DFT results

gas-phase dissociation Al(vinyl)Cl2 → Al(vinyl)Cl + Cl by r2SCAN-D4//ωB97X-D3(BJ) (remark: not checked against measurements) -> dissociation energy at 0 K 5.04 eV
cleavage of the ReO–H bond in gas-phase Re(O)H by PBE0-D3(BJ)//ωB97X-D3(BJ) (remark: not checked against measurements; a ground state's spin is unsure; lacks the spin-orbit correction) -> dissociation energy at 0 K 3.10 eV
cleavage of the GaFCl–Cl bond in gas-phase GaFCl<sub>2</sub> by r2SCAN-D4//ωB97X-D3(BJ) (remark: not checked against measurements) -> dissociation energy at 0 K 4.07 eV
gas-phase dissociation TaCl5(NHMe2) → TaCl4(NHMe2) + Cl by B2GP-PLYP-D3(BJ)//ωB97X-D3(BJ) (remark: not checked against measurements) -> dissociation energy at 0 K 3.79 eV
gas-phase dissociation NHSiMe3 → (CH3)3SiN + H, parent molecule: trimethylsilylaminyl radical by B2GP-PLYP-D3(BJ)//ωB97X-D3(BJ) (remark: not checked against measurements) -> dissociation energy at 0 K 4.02 eV
the gas-phase dissociation AsH2(NMe2) → AsH2 + NMe2 by ωB97M-V//ωB97X-D3(BJ) (remark: not checked against measurements) -> dissociation energy at 0 K 2.25 eV
cleavage of the CFBrI–Br bond in gas-phase CFBr<sub>2</sub>I by r2SCAN-D4//ωB97X-D3(BJ) (remark: not checked against measurements) -> dissociation energy at 0 K 2.34 eV
cleavage of the ScO–Br bond in gas-phase ScOBr by r2SCAN-D4//ωB97X-D3(BJ) (remark: not checked against measurements) -> dissociation energy at 0 K 4.26 eV
the gas-phase dissociation AlCl2(hfac) → AlCl2 + hfac, hfac: hexafluoroacetylacetonato by B2GP-PLYP-D3(BJ)//ωB97X-D3(BJ) (remark: not checked against measurements) -> dissociation energy at 0 K 6.07 eV
gas-phase Si(GeH<sub>3</sub>)F<sub>3</sub> fragmentation yielding SiF<sub>3</sub> and GeH<sub>3</sub> by ωB97M-V//ωB97X-D3(BJ) (remark: not checked against measurements) -> dissociation energy at 0 K 3.42 eV
gas-phase dissociation Htfac → CF3C(OH)CHC(O)CH2 + H, parent molecule: trifluoroacetylacetone (enol) by PBE0-D3(BJ)//ωB97X-D3(BJ) (remark: not checked against measurements) -> dissociation energy at 0 K 3.93 eV
cleavage of the HfH<sub>2</sub>Cl–H bond in gas-phase HfH<sub>3</sub>Cl by ωB97M-V//ωB97X-D3(BJ) (remark: not checked against measurements) -> dissociation energy at 0 K 3.36 eV
gas-phase dissociation SnCl2(NCMe) → SnCl(NCMe) + Cl, NCMe: acetonitrile by PBE0-D3(BJ)//ωB97X-D3(BJ) (remark: not checked against measurements) -> dissociation energy at 0 K 4.03 eV
the gas-phase dissociation AcOtBu → CH3C(O)OC(CH3)2 + CH3, parent molecule: tert-butyl acetate by r2SCAN-D4//ωB97X-D3(BJ) (remark: not checked against measurements) -> dissociation energy at 0 K 3.30 eV
gas-phase FeI(CO) fragmentation yielding FeI and CO by B2GP-PLYP-D3(BJ)//ωB97X-D3(BJ) (remark: not checked against measurements; a ground state's spin is unsure) -> dissociation energy at 0 K 1.97 eV
gas-phase dissociation GaCl3(OMe2) → GaCl3 + Me2O by B2GP-PLYP-D3(BJ)//ωB97X-D3(BJ) (remark: not checked against measurements) -> dissociation energy at 0 K 1.12 eV